Simulation summary

| crystal | system | functional | remark | infrared band strength per cell for out-of-plane polarisation [km/mol] |
|---|---|---|---|---|
| amorphous SiO2 with 4.1 OH per nm² | band of the bend of OH bonded to Si (mixed with the Si-O stretch of OH bonded to Si; the lower in wavenumber of 2 such; one mode per cell) at the reacting site after the step O-H* + O-Hf(OH)3* → (O)2Hf(OH)2* + H2O (earlier: HfCl4 binds at O-H and loses Cl as HCl, then H2O replaces the grafted group's Cl with OH, releasing HCl (three times)), 1.5 nm² cell | rev-vdW-DF2 | not checked against measurements; one small patch, and a learned potential made the glass; the product may have lower forms | 3.7 |